DFT results

formula & space group & theory & result \\
\hline
Cs$_{3}$NaSi$_{4}$ (cesium sodium silicide) & Cmcm & r2SCAN + spin-orbit coupling & energy separation of the spin-split valence bands 0.00 meV; valence-band spin-splitting coefficient α 0.00 eV Å; conduction-band spin splitting 0.00 meV; spin-splitting strength α in the conduction band 0.00 eV Å \\
LiAgHfCl$_{6}$ (lithium silver hafnium chloride) & P$\bar{3}$1c & r2SCAN + spin-orbit coupling & energy separation of the spin-split valence bands 0.00 meV; valence-band spin-splitting coefficient α 0.00 eV Å; conduction-band spin splitting 0.00 meV; spin-splitting strength α in the conduction band 0.00 eV Å \\
Lu1 P1 Se4 & P$\bar{1}$ & r2SCAN + spin-orbit coupling & energy separation of the spin-split valence bands 0.00 meV; valence-band spin-splitting coefficient α 0.00 eV Å; conduction-band spin splitting 0.00 meV; spin-splitting strength α in the conduction band 0.00 eV Å \\
C18H10CrO5 & P-1 & r2SCAN + spin-orbit coupling & energy separation of the spin-split valence bands 0.00 meV; valence-band spin-splitting coefficient α 0.00 eV Å; conduction-band spin splitting 0.00 meV; spin-splitting strength α in the conduction band 0.00 eV Å \\
monoclinic sodium cerium silver sulfide Na2CeAg2S4 & C2/m & r2SCAN + spin-orbit coupling & energy separation of the spin-split valence bands 0.00 meV; valence-band spin-splitting coefficient α 0.00 eV Å; conduction-band spin splitting 0.00 meV; spin-splitting strength α in the conduction band 0.00 eV Å \\
CuAuI$_{2}$ (copper gold iodide) & Pm & r2SCAN + spin-orbit coupling & energy separation of the spin-split valence bands 11 meV; valence-band spin-splitting coefficient α 0.24 eV Å; conduction-band spin splitting 16 meV; spin-splitting strength α in the conduction band 0.53 eV Å \\
strontium phosphide & P$\bar{3}$m1 & r2SCAN + spin-orbit coupling & energy separation of the spin-split valence bands 0.00 meV; valence-band spin-splitting coefficient α 0.00 eV Å; conduction-band spin splitting 0.00 meV; spin-splitting strength α in the conduction band 0.00 eV Å \\
Ba$_{2}$AgInTe$_{5}$ (barium silver indium telluride) & Cmc2$_{1}$ & r2SCAN + spin-orbit coupling & energy separation of the spin-split valence bands 6 meV; valence-band spin-splitting coefficient α 0.22 eV Å; conduction-band spin splitting 20 meV \\
Zr$_{2}$Rh$_{2}$BiSb (zirconium rhodium bismuth antimonide) & Pm & r2SCAN + spin-orbit coupling & energy separation of the spin-split valence bands 0.00 meV; conduction-band spin splitting 29 meV; spin-splitting strength α in the conduction band 0.19 eV Å \\
Cs$_{3}$HgH$_{5}$ (cesium mercury hydride) & I4/mcm & r2SCAN + spin-orbit coupling & energy separation of the spin-split valence bands 0.00 meV; valence-band spin-splitting coefficient α 0.00 eV Å; conduction-band spin splitting 0.00 meV; spin-splitting strength α in the conduction band 0.00 eV Å \\
Ag1 Al1 P2 Se6 & C2 & r2SCAN + spin-orbit coupling & energy separation of the spin-split valence bands 10 meV; valence-band spin-splitting coefficient α 0.21 eV Å; conduction-band spin splitting 0.00 meV; spin-splitting strength α in the conduction band 0.05 eV Å \\
La1 Na1 O6 Se2 & P2$_{1}$/c & r2SCAN + spin-orbit coupling & energy separation of the spin-split valence bands 0.00 meV; valence-band spin-splitting coefficient α 0.00 eV Å; conduction-band spin splitting 0.00 meV; spin-splitting strength α in the conduction band 0.00 eV Å \\
HfZr$_{2}$Se$_{6}$ (hafnium zirconium selenide) & P$\bar{3}$m1 & r2SCAN + spin-orbit coupling & energy separation of the spin-split valence bands 0.00 meV; valence-band spin-splitting coefficient α 0.00 eV Å; conduction-band spin splitting 0.00 meV; spin-splitting strength α in the conduction band 0.00 eV Å \\
C$_{28}$H$_{22}$Br$_{4}$O$_{4}$ & P$\bar{1}$ & r2SCAN + spin-orbit coupling & energy separation of the spin-split valence bands 0.00 meV; valence-band spin-splitting coefficient α 0.00 eV Å; conduction-band spin splitting 0.00 meV; spin-splitting strength α in the conduction band 0.00 eV Å \\
Ca$_{2}$CeThP$_{4}$ (calcium cerium thorium phosphide) & P2/m & r2SCAN + spin-orbit coupling & energy separation of the spin-split valence bands 0.00 meV; valence-band spin-splitting coefficient α 0.00 eV Å; conduction-band spin splitting 0.00 meV; spin-splitting strength α in the conduction band 0.00 eV Å \\
CH$_{8}$BN & Pnma & r2SCAN + spin-orbit coupling & energy separation of the spin-split valence bands 0.00 meV; valence-band spin-splitting coefficient α 0.00 eV Å; conduction-band spin splitting 0.00 meV; spin-splitting strength α in the conduction band 0.00 eV Å \\
O14 P2 Sr2 Te2 Zn3 & P2$_{1}$/c & r2SCAN + spin-orbit coupling & energy separation of the spin-split valence bands 0.00 meV; valence-band spin-splitting coefficient α 0.00 eV Å; conduction-band spin splitting 0.00 meV; spin-splitting strength α in the conduction band 0.00 eV Å \\
C$_{13}$H$_{14}$N$_{4}$O$_{5}$ & P$\bar{1}$ & r2SCAN + spin-orbit coupling & energy separation of the spin-split valence bands 0.00 meV; valence-band spin-splitting coefficient α 0.00 eV Å; conduction-band spin splitting 0.00 meV; spin-splitting strength α in the conduction band 0.00 eV Å \\
rubidium phosphate & Pnma & r2SCAN + spin-orbit coupling & energy separation of the spin-split valence bands 0.00 meV; valence-band spin-splitting coefficient α 0.00 eV Å; conduction-band spin splitting 0.00 meV; spin-splitting strength α in the conduction band 0.00 eV Å \\
Na8Sb2Po & Immm & r2SCAN + spin-orbit coupling & energy separation of the spin-split valence bands 0.00 meV; valence-band spin-splitting coefficient α 0.00 eV Å; conduction-band spin splitting 0.00 meV; spin-splitting strength α in the conduction band 0.00 eV Å \\
Cs-Rb-Mg-Sn compound CsRb$_{3}$Mg$_{2}$Sn$_{2}$ & Pm & r2SCAN + spin-orbit coupling & energy separation of the spin-split valence bands 0.00 meV; conduction-band spin splitting 4 meV; spin-splitting strength α in the conduction band 0.27 eV Å \\
Cu1 Hf1 In1 S2 Se1 & Cmcm & r2SCAN + spin-orbit coupling & energy separation of the spin-split valence bands 0.00 meV; valence-band spin-splitting coefficient α 0.00 eV Å; conduction-band spin splitting 0.00 meV; spin-splitting strength α in the conduction band 0.00 eV Å \\
marcasite-type RuP2 & Pnnm & r2SCAN + spin-orbit coupling & energy separation of the spin-split valence bands 0.00 meV; valence-band spin-splitting coefficient α 0.00 eV Å; conduction-band spin splitting 0.00 meV; spin-splitting strength α in the conduction band 0.00 eV Å \\
Fr2AgBr5 & I4mm & r2SCAN + spin-orbit coupling & energy separation of the spin-split valence bands 26 meV; valence-band spin-splitting coefficient α 0.23 eV Å; conduction-band spin splitting 25 meV \\